First-principles data

At the r2SCAN level, trigonal Ba3HfZrTiO9 [P3m1] (+1% biaxial strain in the (0001) plane) shows an energy relative to the unstrained structure of 2.990 meV/atom and a mean in-plane stress σ_∥ (positive = tensile) of 3.372 GPa.
According to PET-OMAD-S (machine-learned potential), monoclinic Cu2ZnGeTe3S [Cm] (+3.6% uniaxial strain along [010]) has an energy relative to the unstrained structure of 6.550 meV/atom and a uniaxial stress (tension positive) of 2.338 GPa.
At the GFN1-xTB (tight binding) level, tetragonal GaAl2P2As [I-4m2] (+4.5% uniaxial strain along [110]) shows an energy relative to the unstrained structure of 9.209 meV/atom and a uniaxial stress (tension positive) of 3.117 GPa.
According to r2SCAN+D3(BJ), gamma-InSe [R3m] (-3% uniaxial strain along [1-100], other dimensions held) has an energy relative to the unstrained structure of 6.110 meV/atom and a uniaxial stress (tension positive) of -2.248 GPa.
At the BLYP level, tetragonal ordered MgS0.2Se0.8 [I4/mmm] (+1.5% biaxial strain in the (001) plane) shows an energy relative to the unstrained structure of 3.349 meV/atom and a mean in-plane stress σ_∥ (positive = tensile) of 1.578 GPa.
At the GFN1-xTB (tight binding) level, trigonal InGa2Al3As6 [P3m1] (+3% biaxial strain in the (0001) plane) shows an energy relative to the unstrained structure of 14.32 meV/atom and a mean in-plane stress σ_∥ (positive = tensile) of 3.228 GPa.
According to LDA, tetragonal ordered YSc0.5In0.5N2 [P4/mmm] (+3% biaxial strain in the (001) plane, other dimensions held) has an energy relative to the unstrained structure of 29.79 meV/atom and a mean in-plane stress σ_∥ (positive = tensile) of 11.28 GPa.
According to rVV10, ZrPtS3Te [P3m1] (-1% biaxial strain in the (0001) plane) has an energy relative to the unstrained structure of 2.104 meV/atom and a mean in-plane stress σ_∥ (positive = tensile) of -1.404 GPa.
At the r2SCAN+D3(BJ) level, Bi2OS2 [P4/nmm] (+2% biaxial strain in the (001) plane) shows an energy relative to the unstrained structure of 10.06 meV/atom and a mean in-plane stress σ_∥ (positive = tensile) of 3.625 GPa.
According to LDA, rhombohedral GeBi2Te4 [R-3m] (+1.5% uniaxial strain along [1-100]) has an energy relative to the unstrained structure of 1.343 meV/atom and a uniaxial stress (tension positive) of 0.924 GPa.
According to LDA, CdI2-type SiS2 (+2.4% shear strain between [11-20] and [0001]) has an energy relative to the unstrained structure of 0.395 meV/atom and a shear stress τ of 0.287 GPa.
According to r2SCAN+D3(BJ)-ATM, tetragonal FrGaO2 [I-42d] (-3.6% biaxial strain in the (001) plane, other dimensions held) has an energy relative to the unstrained structure of 29.80 meV/atom and a mean in-plane stress σ_∥ (positive = tensile) of -7.894 GPa.
At the r2SCAN level, tetragonal Rb2KTeH [P4/mmm] (+3% uniaxial strain along [100]) shows an energy relative to the unstrained structure of 2.894 meV/atom and a uniaxial stress (tension positive) of 0.897 GPa.
According to r2SCAN, monoclinic WAlO4 [C2/m] (-1% biaxial strain in the (001) plane) has an energy relative to the unstrained structure of 2.696 meV/atom and a mean in-plane stress σ_∥ (positive = tensile) of -4.386 GPa.
According to r2SCAN+rVV10+SOC, La4Ti3O12 [R-3] (+2.4% biaxial strain in the (11-20) plane) has an energy relative to the unstrained structure of 12.60 meV/atom and a mean in-plane stress σ_∥ (positive = tensile) of 6.590 GPa.
According to r2SCAN, SrO2 [C2/c] (-1.5% biaxial strain in the (001) plane) has an energy relative to the unstrained structure of 3.290 meV/atom and a mean in-plane stress σ_∥ (positive = tensile) of -2.139 GPa.
According to optB88-vdW, monoclinic ordered Zr0.5Ti0.5Te2 [P2/m] (-3% uniaxial strain along [001]) has an energy relative to the unstrained structure of 6.106 meV/atom and a uniaxial stress (tension positive) of -2.208 GPa.
According to r2SCAN, trigonal B2NP [P3m1] (+3% biaxial strain in the (11-20) plane, other dimensions held) has an energy relative to the unstrained structure of 27.45 meV/atom and a mean in-plane stress σ_∥ (positive = tensile) of 15.62 GPa.
At the rVV10 level, GaGeTe [C2/m] (+2.25% uniaxial strain along [100], other dimensions held) (remark: doubtful: it relaxed to a cell whose proportions differ from the given one's by over 8%) shows an energy relative to the unstrained structure of 3.513 meV/atom and a uniaxial stress (tension positive) of 1.688 GPa.
At the PBEsol level, LiRhF4 [Cmmm] (+1.2% uniaxial strain along [010]) shows an energy relative to the unstrained structure of 0.153 meV/atom and a uniaxial stress (tension positive) of 0.350 GPa.
At the PBEsol level, tetragonal La2Pd2O5 [P4_2/m] (+3% shear strain between [001] and [110]) shows an energy relative to the unstrained structure of 1.982 meV/atom and a shear stress τ of 1.541 GPa.
According to PBEsol, AlGa2P2Sb [Cm] (+2% biaxial strain in the (100) plane, other dimensions held) has an energy relative to the unstrained structure of 9.515 meV/atom and a mean in-plane stress σ_∥ (positive = tensile) of 3.219 GPa.
At the r2SCAN level, tetragonal Ca4AsSeSCl [I-4m2] (+0.5% uniaxial strain along [100]) shows an energy relative to the unstrained structure of 0.212 meV/atom and a uniaxial stress (tension positive) of 0.534 GPa.
At the r2SCAN+D3(BJ) level, Janus SnSSe (+1% uniaxial strain along [11-20]) shows an energy relative to the unstrained structure of 0.801 meV/atom and a uniaxial stress (tension positive) of 1.064 GPa.